{"compound": "MgLa", "space_group": "Imma, orthorhombic", "method": "SCAN+rVV10", "calculated band gap [eV]": 0.00, "measured": "MgLa (Pm-3m): band gap 0 eV (a metal, no gap)"}